Relaxed structures from a DFT study of interstitial H near the interface of amorphous ZrO2 on amorphous Al2O3

They can include metastable forms and reference structures, such as a clean host or a free molecule. Learned potentials proposed many of the starting structures, and made any amorphous part.

A periodic cell (Al52HO158Zr40, charge -1), relaxed in r2SCAN:
251
Lattice="11 0 0 0 11 0 0 0 23.5601" pbc="T T T"
O 0.697 4.48 0.109
Al 3.285 7.107 0.081
Zr 0.02 6.512 0.197
O 9.548 3.179 0.324
Zr 1.101 9.431 0.354
O 2.321 0.107 0.54
Zr 4.649 2.243 0.451
O 3.738 5.385 0.539
O 7.063 7.196 0.527
Zr 8.179 1.79 0.871
Zr 4.447 9.967 1.028
O 10.082 8.268 1.054
Zr 8.024 8.855 1.059
O 1.67 7.534 1.271
O 4.361 7.753 1.419
O 8.527 10.884 1.412
O 0.868 1.899 1.59
O 7.437 4.949 1.629
O 6.273 9.738 1.75
Zr 5.35 5.777 1.898
O 4.311 1.061 2.002
O 4.979 3.671 2.022
Zr 10.754 3.614 2.105
O 10.138 5.832 2.09
H 9.485 2.106 2.327
O 0.751 9.783 2.369
O 6.899 1.602 2.608
Zr 2.052 0.581 2.739
O 3.316 9.858 2.703
O 1.449 4.197 3
Zr 10.626 8.027 3.061
O 8.486 8.916 3.124
Zr 2.952 7.913 3.238
O 3.869 6.113 3.347
O 6.59 6.713 3.406
Zr 7.379 10.774 3.354
Zr 8.27 5.362 3.458
Zr 5.134 2.414 3.638
O 9.503 3.778 3.853
O 1.243 6.973 3.877
O 3.251 1.596 4.114
O 6.884 3.933 4.242
O 8.926 0.649 4.366
O 0.93 0.723 4.444
Zr 2.469 4.954 4.443
O 9.393 6.966 4.425
O 6.098 9.641 4.515
O 4.306 3.958 4.701
Zr 7.448 7.956 4.911
O 10.98 8.956 4.933
Zr 8.333 2.522 5.068
O 3.43 8.418 5.137
O 6.362 1.564 5.244
O 1.727 3.396 5.618
Zr 10.398 10.793 5.555
O 7.514 5.98 5.721
O 8.595 9.468 5.769
Zr 2.288 1.423 5.954
Zr 5.758 4.798 5.979
Zr 10.892 7.16 6.093
O 1.605 5.927 6.155
Zr 4.746 9.473 6.165
O 4.102 0.435 6.319
O 10.074 1.967 6.301
O 10.195 5.209 6.349
O 4.226 6.023 6.523
O 6.465 8.329 6.687
O 7.758 3.448 6.768
O 1.286 10.862 6.778
O 4.842 3.31 7.201
Zr 0.742 4.142 7.22
Zr 5.746 1.454 7.395
O 1.086 8.112 7.467
O 7.786 0.805 7.59
Zr 8.486 5.255 7.57
Zr 7.805 9.694 7.613
O 9.934 10.485 7.631
Zr 2.88 6.924 7.68
O 9.385 7.313 7.721
O 1.623 2.349 7.916
O 5.812 10.397 7.939
O 6.435 5.32 7.985
O 3.733 8.789 7.984
Zr 9.539 1.634 8.246
O 10.028 3.749 8.462
Zr 0.766 9.897 8.477
O 1.557 5.476 8.558
O 4.011 1.049 8.931
Zr 5.107 4.259 9.034
O 6.196 2.456 9.205
O 0.032 0.793 9.529
O 4.1 6.097 9.451
O 8.406 9.302 9.518
Zr 4.328 10.087 9.549
O 8.591 5.588 9.613
Zr 2.262 1.81 9.794
O 3.229 3.677 9.808
Zr 9.493 7.456 9.923
O 2.208 10.458 9.85
O 8.927 2.182 10.142
O 0.073 8.743 10.069
O 5.802 8.523 10.165
O 2.3 7.442 10.33
Zr 2.13 5.36 10.507
Zr 9.617 4.059 10.628
O 0.836 3.724 10.656
O 5.86 10.981 10.705
Zr 5.631 1.926 11.087
O 5.618 4.081 11.075
O 10.685 6.085 11.101
Zr 4.495 7.304 11.099
Zr 7.301 9.633 11.209
Zr 10.207 0.861 11.463
O 3.721 1.629 11.478
O 3.705 9.157 11.481
O 8.477 7.867 11.618
Zr 1.587 8.979 11.592
O 1.301 1.448 11.783
O 8.247 0.343 11.953
O 8.268 4.481 12.168
O 3.273 5.927 12.217
O 6.194 6.59 12.222
O 10.188 2.737 12.285
Al 6.545 4.858 12.288
O 10.957 10.118 12.315
Al 0.897 3.185 12.381
Al 2.754 1.235 12.928
O 6.488 2.118 12.929
Al 10.8 6.3 12.878
O 1.159 7.475 13.047
Al 7.579 7.368 13.134
O 0.702 4.799 13.219
O 6.979 9.116 13.185
O 2.128 10.475 13.408
Al 8.13 1.355 13.52
O 2.24 2.915 13.556
O 9.135 6.339 13.7
O 4.257 0.653 13.844
Al 2.77 6.6 13.815
O 9.828 0.751 13.881
O 6.637 4.641 14.05
Al 8.426 4.568 14.135
O 3.582 8.196 14.144
Al 0.332 10.684 14.068
Al 5.639 1.548 14.399
Al 3.597 10.018 14.43
O 8.659 2.836 14.47
O 7.043 0.485 14.726
O 4.402 5.879 14.673
Al 1.548 4.082 14.85
O 6.797 7.323 14.914
Al 6.874 9.716 14.851
O 0.874 1.2 15.081
Al 10.235 2.126 15.098
Al 4.936 7.545 15.19
Al 5.423 4.631 15.31
O 1.971 5.825 15.257
O 5.205 9.502 15.446
O 10.835 9.642 15.405
O 10.85 3.832 15.49
O 5.237 2.836 15.554
O 8.247 9.184 15.828
O 8.442 5.217 15.96
O 3.058 10.765 15.957
Al 8.22 7.311 16.086
Al 2.204 1.318 16.228
O 2.407 3.178 16.175
O 9.995 7.081 16.387
O 9.659 1.222 16.513
Al 9.343 10.421 16.546
Al 10.251 5.185 16.604
Al 0.073 8.452 16.691
O 4.339 7.378 16.855
Al 2.269 6.239 16.997
O 5.868 4.894 17.06
Al 4.364 10.287 17.165
Al 5.511 2.411 17.32
O 1.641 7.909 17.34
O 5.284 0.741 17.405
O 7.256 2.842 17.53
Al 7.655 4.651 17.494
O 0.721 5.497 17.538
O 7.373 7.164 17.672
Al 8.522 1.652 17.755
O 10.36 9.688 17.822
O 8.031 10.974 17.803
O 2.489 1.522 17.935
Al 2.552 3.367 17.967
Al 5.631 7.627 18.005
O 9.574 4.352 18.085
O 3.201 5.167 18.071
O 5.57 9.354 18.2
O 3.001 10.044 18.392
O 4.415 3.155 18.576
Al 4.913 4.974 18.64
Al 2.148 8.636 18.881
Al 6.925 10.221 18.909
O 1.162 3.527 19.121
Al 0.15 5.04 19.211
O 7.612 5.109 19.234
O 9.14 2.044 19.327
Al 2.702 0.477 19.441
O 5.319 6.581 19.357
Al 10.699 10.352 19.433
Al 8.022 6.943 19.451
O 9.754 6.841 19.65
O 0.872 0.601 19.732
O 7.693 8.831 19.698
Al 8.797 3.825 19.758
O 0.691 8.96 19.845
O 1.136 6.22 20.166
O 3.061 7.895 20.163
O 6.704 0.409 20.276
Al 1.01 2.276 20.36
O 5.335 4.426 20.448
O 2.763 1.98 20.451
Al 3.982 3.2 20.596
Al 0.018 7.527 20.621
O 9.448 10.767 20.572
Al 8.266 1.271 20.732
O 10.241 4.256 20.695
O 3.753 10.614 20.76
O 7.819 3.03 21.034
Al 2.7 6.286 21.014
Al 5.724 6.061 21.183
O 7.265 6.942 21.157
O 2.971 4.503 21.343
Al 7.249 8.672 21.401
Al 3.969 8.852 21.384
Al 5.277 0.272 21.455
O 5.076 2.207 21.597
O 5.666 9.346 21.694
Al 6.389 3.435 21.879
O 4.327 6.93 21.937
O 0.454 2.399 22.048
O 0.08 8.055 22.321
Al 9.504 10.611 22.329
O 8.465 1.002 22.497
Al 10.364 3.879 22.469
O 6.394 5.054 22.592
O 8.392 9.262 22.6
O 1.946 6.33 22.658
O 9.402 5.565 22.894
O 3.106 8.896 23.029
Al 2.468 4.519 23.122
O 0.05 10.941 23.054
O 5.102 0.338 23.233
Al 1.287 1.508 23.439
O 2.771 2.746 23.408
O 6.582 2.703 23.538
Al 7.752 5.657 23.556

A periodic cell (Al52HO158Zr40, charge -1), relaxed in r2SCAN:
251
Lattice="11 0 0 0 11 0 0 0 23.5601" pbc="T T T"
O 0.738 4.449 0.08
Zr 10.963 6.483 0.116
Al 3.19 7.112 0.2
O 6.961 7.201 0.34
Zr 1.071 9.443 0.281
Zr 4.752 2.184 0.411
O 2.307 0.064 0.463
O 9.667 3.067 0.53
O 3.703 5.413 0.59
Zr 8.122 1.812 0.761
Zr 4.438 9.944 1.026
O 1.501 7.531 1.154
O 9.973 8.073 1.248
Zr 7.946 8.682 1.337
O 8.55 10.89 1.383
O 7.526 4.958 1.467
O 4.386 7.712 1.476
O 0.916 1.863 1.621
Zr 5.466 5.714 1.742
O 6.219 9.747 1.833
O 4.059 1.044 1.936
O 5.005 3.672 1.929
O 6.47 1.488 2.021
O 10.393 5.688 2.044
Zr 0.113 3.721 2.162
O 0.729 9.821 2.272
Zr 2.079 0.504 2.722
O 3.301 9.756 2.755
H 8.575 1.839 2.866
O 1.797 4.263 2.979
O 7.169 7.011 2.95
Zr 0.283 7.849 2.984
Zr 7.588 0.132 3.205
Zr 8.469 5.416 3.275
O 8.341 9.252 3.366
Zr 5.108 2.292 3.48
O 4.638 6.087 3.6
O 2.1 7.004 3.605
O 9.751 3.71 3.719
Zr 3.885 8.031 3.653
O 7.106 4.006 4.082
O 3.322 1.44 4.157
O 9.705 6.964 4.188
O 0.967 0.784 4.463
Zr 2.744 5.096 4.507
O 5.593 9.022 4.493
O 9.034 0.525 4.73
O 6.59 1.409 4.683
O 4.436 3.79 4.655
Zr 7.479 8.048 4.805
O 0.358 8.834 4.802
Zr 8.534 2.57 4.978
O 7.489 6.127 5.525
Zr 10.664 10.585 5.49
O 1.878 3.483 5.593
O 3.376 8.284 5.674
Zr 5.871 4.732 5.804
O 1.393 6.04 5.933
Zr 2.382 1.488 5.966
O 9.049 8.964 5.963
Zr 10.548 7.29 6.149
O 10.19 2.384 6.337
O 10.017 5.287 6.324
O 4.25 0.502 6.416
O 4.034 5.784 6.375
Zr 4.814 9.508 6.449
O 7.616 3.523 6.593
O 6.653 8.579 6.696
O 1.418 10.883 6.786
Zr 0.638 4.195 7.021
O 4.901 3.289 7.174
Zr 2.78 7.031 7.368
O 0.942 8.187 7.446
O 7.86 0.908 7.528
Zr 5.786 1.506 7.61
Zr 8.408 5.263 7.642
Zr 7.993 9.801 7.639
O 10.029 10.609 7.561
O 6.366 5.437 7.816
O 1.557 2.415 7.908
O 9.284 7.233 7.895
O 3.733 8.816 8.14
O 5.9 10.441 8.131
Zr 9.668 1.724 8.201
O 1.534 5.521 8.385
O 9.96 3.88 8.488
Zr 0.818 9.932 8.529
Zr 5.07 4.373 8.951
O 4.111 1.152 9.072
O 6.259 2.595 9.255
O 4.068 6.169 9.42
O 0.073 0.826 9.525
O 8.399 9.387 9.54
O 3.239 3.718 9.684
O 8.422 5.582 9.69
Zr 4.331 10.134 9.695
Zr 2.195 1.891 9.806
O 2.23 10.551 9.873
Zr 9.439 7.454 9.991
O 8.969 2.175 10.076
O 0.025 8.789 10.069
Zr 2.116 5.409 10.33
O 5.766 8.584 10.263
O 2.207 7.465 10.391
Zr 9.549 4.082 10.636
O 0.875 3.75 10.652
O 5.785 0.054 10.895
O 5.53 4.185 11.043
Zr 5.485 2.035 11.081
O 10.602 6.082 11.112
Zr 4.426 7.306 11.118
Zr 7.261 9.69 11.253
Zr 10.17 0.888 11.457
O 3.594 1.768 11.528
O 3.637 9.165 11.529
O 8.415 7.905 11.648
Zr 1.516 8.969 11.653
O 1.222 1.468 11.805
O 8.21 0.401 11.95
O 10.138 2.782 12.246
O 8.196 4.477 12.171
O 3.195 5.92 12.194
O 6.131 6.625 12.243
Al 6.481 4.893 12.28
O 10.88 10.122 12.322
Al 0.851 3.235 12.384
O 6.388 2.153 12.91
Al 10.736 6.296 12.902
Al 2.659 1.256 12.963
O 1.079 7.479 13.08
Al 7.511 7.391 13.163
O 6.94 9.144 13.215
O 0.598 4.799 13.271
O 2.048 10.477 13.419
Al 8.061 1.391 13.506
O 2.149 2.923 13.591
O 9.063 6.345 13.705
Al 2.721 6.571 13.815
O 4.164 0.662 13.859
O 9.781 0.789 13.856
O 6.58 4.665 14.043
Al 8.362 4.58 14.133
Al 0.253 10.69 14.078
O 3.511 8.187 14.153
Al 5.557 1.56 14.388
Al 3.522 10.011 14.437
O 8.601 2.853 14.463
O 6.977 0.512 14.705
O 4.342 5.885 14.676
Al 1.475 4.063 14.883
O 6.738 7.311 14.93
Al 6.814 9.75 14.871
O 0.801 1.179 15.117
Al 10.166 2.118 15.117
Al 4.88 7.552 15.198
Al 5.373 4.645 15.306
O 1.918 5.803 15.269
O 5.145 9.5 15.444
O 10.757 9.632 15.409
O 5.179 2.861 15.533
O 10.79 3.804 15.535
O 8.178 9.178 15.836
O 8.389 5.204 15.978
O 2.973 10.715 15.972
Al 8.162 7.302 16.102
O 2.351 3.144 16.19
Al 2.143 1.279 16.253
O 9.943 7.069 16.39
O 9.542 1.182 16.492
Al 10.193 5.166 16.625
Al 9.289 10.383 16.565
Al 0.027 8.438 16.688
O 4.319 7.387 16.872
Al 2.197 6.215 17.005
O 5.828 4.878 17.062
Al 4.323 10.263 17.166
O 5.206 0.742 17.286
Al 5.444 2.403 17.289
O 1.597 7.895 17.332
O 7.193 2.802 17.543
Al 7.61 4.604 17.502
O 0.657 5.49 17.562
O 7.346 7.169 17.703
Al 8.433 1.585 17.766
O 10.318 9.662 17.836
O 7.984 10.897 17.858
O 2.419 1.487 17.958
Al 2.503 3.333 17.97
Al 5.606 7.626 18.023
O 9.535 4.294 18.09
O 3.152 5.156 18.064
O 5.551 9.355 18.23
O 2.97 10.028 18.408
O 4.346 3.128 18.556
Al 4.858 4.956 18.62
Al 2.111 8.619 18.875
Al 6.938 10.11 19.002
O 1.133 3.512 19.128
Al 0.109 5.014 19.238
O 7.59 5.064 19.237
O 9.124 1.961 19.312
O 5.302 6.554 19.361
Al 2.633 0.447 19.469
Al 7.985 6.88 19.486
Al 10.637 10.32 19.463
O 9.726 6.743 19.65
Al 8.791 3.759 19.741
O 0.8 0.577 19.761
O 7.645 8.719 19.83
O 0.649 8.926 19.839
O 1.095 6.183 20.199
O 3.016 7.867 20.151
O 6.667 0.361 20.281
Al 0.932 2.267 20.375
O 5.298 4.379 20.398
O 2.691 1.951 20.47
Al 3.919 3.158 20.58
Al 10.97 7.496 20.602
O 9.373 10.665 20.614
Al 8.236 1.208 20.716
O 10.239 4.12 20.718
O 3.695 10.57 20.787
O 7.773 2.977 20.969
Al 2.671 6.275 21.027
Al 5.65 6.025 21.163
O 7.268 6.804 21.232
O 2.965 4.489 21.343
Al 5.242 0.208 21.439
Al 3.939 8.789 21.395
O 5.025 2.157 21.558
Al 7.207 8.541 21.576
O 5.628 9.287 21.682
Al 6.323 3.422 21.75
O 4.288 6.906 21.911
O 0.453 2.342 22.097
O 10.941 8.037 22.294
Al 9.399 10.514 22.399
O 8.441 0.98 22.473
Al 10.351 3.777 22.551
O 6.239 5.001 22.581
O 1.929 6.329 22.661
O 8.298 9.199 22.782
O 9.369 5.418 22.854
O 10.966 10.883 23.046
Al 2.503 4.505 23.121
O 3.102 8.85 23.06
O 5.131 0.282 23.221
O 2.831 2.737 23.418
O 6.626 2.718 23.366
Al 7.689 5.685 23.354
Al 1.358 1.524 23.455

A periodic cell (Al52HO158Zr40, charge -1), relaxed in r2SCAN:
251
Lattice="11 0 0 0 11 0 0 0 23.5601" pbc="T T T"
O 0.733 4.529 0.115
Zr 10.973 6.511 0.23
Zr 1.075 9.583 0.241
H 10.14 9.719 0.298
Zr 4.655 2.23 0.444
O 2.412 0.153 0.55
O 9.643 3.071 0.524
O 3.854 5.394 0.498
O 6.801 7.181 0.487
Zr 8.132 1.798 0.802
Zr 7.876 8.855 1.021
Zr 4.369 9.994 1.038
O 9.53 7.7 1.214
O 1.184 7.722 1.433
O 4.232 7.773 1.448
O 8.396 10.928 1.446
O 0.89 1.89 1.53
O 7.454 4.971 1.552
O 6.163 9.731 1.816
Zr 5.418 5.787 1.899
O 4.352 1.046 2.017
O 5.019 3.661 2.012
O 10.227 5.537 2.118
Zr 0.004 3.683 2.179
O 0.526 10.047 2.205
O 6.954 1.693 2.593
Zr 2.034 0.625 2.737
O 3.163 9.84 2.716
Zr 10.615 8.274 2.901
O 1.707 4.234 2.988
O 8.469 9.051 3.128
Zr 8.401 5.34 3.318
O 6.727 6.705 3.344
Zr 2.963 7.895 3.292
O 3.957 6.127 3.389
Zr 7.354 10.81 3.362
Zr 5.183 2.382 3.613
O 9.519 3.516 3.633
O 1.192 7.063 3.909
O 3.272 1.623 4.112
O 6.995 3.979 4.225
O 8.958 0.669 4.318
O 9.46 6.994 4.283
O 0.943 0.775 4.455
Zr 2.702 4.873 4.541
O 6.096 9.625 4.514
O 4.451 3.902 4.744
O 0.017 9.082 4.808
Zr 7.514 7.966 4.869
Zr 8.33 2.514 5.068
O 6.417 1.537 5.191
O 3.445 8.367 5.162
O 1.728 3.378 5.614
Zr 10.383 10.836 5.563
Zr 0.141 7.175 5.745
O 7.573 6.048 5.753
O 8.629 9.463 5.787
Zr 2.327 1.412 5.972
Zr 5.907 4.774 6.007
O 1.726 5.884 6.089
Zr 4.801 9.45 6.174
O 4.161 0.416 6.3
O 10.065 1.989 6.3
O 10.245 5.45 6.457
O 4.263 5.939 6.518
O 6.47 8.305 6.647
O 7.772 3.546 6.733
O 1.319 10.855 6.775
O 4.915 3.263 7.202
Zr 0.729 4.155 7.217
Zr 5.778 1.392 7.433
O 1.036 8.055 7.37
O 7.806 0.78 7.576
Zr 8.491 5.374 7.619
O 9.967 10.468 7.628
Zr 2.921 6.888 7.658
Zr 7.869 9.532 7.677
O 1.624 2.369 7.909
O 6.448 5.318 8.024
O 8.923 7.544 7.966
O 3.713 8.761 7.972
O 5.84 10.332 7.969
Zr 9.535 1.613 8.257
O 10.028 3.763 8.436
Zr 0.775 9.839 8.445
O 1.589 5.456 8.523
O 3.984 1.006 8.895
Zr 5.104 4.218 9.027
O 6.185 2.405 9.239
O 4.107 6.074 9.436
O 0.049 0.785 9.523
Zr 4.321 10.061 9.546
O 8.614 5.588 9.659
O 8.475 9.536 9.669
Zr 2.248 1.779 9.784
O 3.226 3.658 9.796
O 2.201 10.421 9.846
Zr 9.434 7.517 9.995
O 8.936 2.183 10.129
O 0.085 8.721 10.053
O 5.821 8.511 10.161
O 2.301 7.425 10.308
Zr 2.137 5.353 10.494
Zr 9.623 4.065 10.634
O 0.831 3.732 10.662
O 5.788 10.976 10.747
Zr 5.625 1.925 11.136
O 5.62 4.077 11.077
O 10.671 6.096 11.121
Zr 4.508 7.284 11.087
Zr 7.266 9.685 11.258
Zr 10.184 0.842 11.452
O 3.702 1.635 11.469
O 3.703 9.122 11.482
Zr 1.581 8.961 11.58
O 8.413 7.894 11.66
O 1.286 1.435 11.776
O 8.201 0.405 11.986
O 8.266 4.471 12.186
O 3.26 5.923 12.213
O 6.174 6.58 12.243
O 10.179 2.716 12.281
Al 6.543 4.848 12.3
O 10.94 10.105 12.312
Al 0.884 3.173 12.38
Al 2.739 1.227 12.922
Al 10.789 6.294 12.893
O 6.465 2.145 12.973
O 1.156 7.467 13.052
O 0.675 4.782 13.235
Al 7.539 7.378 13.168
O 6.948 9.13 13.235
O 2.116 10.469 13.412
Al 8.119 1.373 13.552
O 2.227 2.906 13.554
O 9.115 6.345 13.717
O 4.25 0.647 13.835
Al 2.76 6.598 13.818
O 9.81 0.74 13.899
O 6.625 4.635 14.065
Al 8.415 4.572 14.15
Al 0.315 10.678 14.068
O 3.571 8.194 14.163
Al 5.618 1.546 14.423
Al 3.586 10.018 14.44
O 8.659 2.843 14.489
O 4.383 5.866 14.684
O 7.029 0.5 14.761
Al 1.528 4.082 14.846
O 6.774 7.305 14.935
Al 6.857 9.734 14.891
O 0.863 1.197 15.08
Al 10.229 2.12 15.114
Al 4.92 7.535 15.204
Al 5.408 4.619 15.323
O 1.946 5.827 15.262
O 10.819 9.64 15.414
O 10.842 3.825 15.514
O 5.187 9.509 15.476
O 5.222 2.82 15.589
O 8.228 9.175 15.855
O 8.426 5.207 15.977
O 3.061 10.789 15.964
Al 8.21 7.292 16.087
Al 2.189 1.33 16.227
O 2.391 3.188 16.173
O 9.983 7.072 16.387
O 9.656 1.22 16.531
Al 10.23 5.169 16.622
Al 9.335 10.417 16.561
Al 0.051 8.446 16.694
O 4.339 7.365 16.867
Al 2.226 6.235 17.001
O 5.856 4.872 17.075
Al 4.347 10.29 17.185
O 1.625 7.912 17.337
Al 5.501 2.401 17.356
O 5.285 0.728 17.48
Al 7.645 4.647 17.527
O 7.248 2.83 17.593
O 0.681 5.515 17.572
O 7.37 7.12 17.674
Al 8.535 1.65 17.789
O 10.348 9.674 17.836
O 8.026 10.976 17.815
O 2.456 1.536 17.933
Al 2.509 3.376 17.967
Al 5.635 7.618 18.005
O 9.538 4.322 18.095
O 3.166 5.176 18.075
O 5.544 9.341 18.215
O 2.968 10.059 18.398
O 4.364 3.152 18.57
Al 4.872 4.964 18.623
Al 2.123 8.645 18.875
Al 6.9 10.23 18.9
O 1.123 3.554 19.123
Al 0.1 5.066 19.252
O 7.608 5.092 19.282
O 5.32 6.56 19.346
Al 2.648 0.505 19.439
O 9.19 1.989 19.365
Al 8.03 6.931 19.446
Al 10.679 10.343 19.454
O 9.766 6.813 19.619
O 0.821 0.627 19.699
O 7.676 8.811 19.651
Al 8.786 3.777 19.783
O 0.684 8.954 19.867
O 1.105 6.214 20.242
O 3.044 7.898 20.151
O 6.733 0.387 20.308
Al 0.935 2.301 20.354
O 5.314 4.394 20.414
O 2.695 2.003 20.466
Al 3.928 3.207 20.596
Al 10.982 7.531 20.635
O 9.452 10.661 20.64
O 10.195 4.261 20.725
O 3.716 10.659 20.749
Al 8.336 1.179 20.779
O 7.82 2.942 21.042
Al 2.681 6.312 21.031
Al 5.76 6.034 21.117
O 7.286 6.953 21.165
Al 7.215 8.697 21.349
Al 3.94 8.911 21.323
Al 5.267 0.274 21.44
O 2.966 4.545 21.36
O 5.033 2.194 21.578
O 5.626 9.358 21.603
Al 6.365 3.41 21.801
O 4.381 6.926 21.873
O 0.467 2.528 22.053
O 10.974 8.025 22.338
Al 9.652 10.499 22.441
O 8.623 0.968 22.547
Al 10.329 3.872 22.547
O 6.41 5.018 22.511
O 0.392 0.094 22.64
O 8.245 9.299 22.605
O 2.021 6.428 22.753
O 9.36 5.467 22.932
O 3.147 8.893 22.999
Al 2.499 4.571 23.136
O 5.124 0.32 23.229
Al 1.357 1.547 23.345
O 2.804 2.792 23.407
O 6.58 2.668 23.468
Al 7.696 5.731 23.484
Al 3.535 7.105 23.488
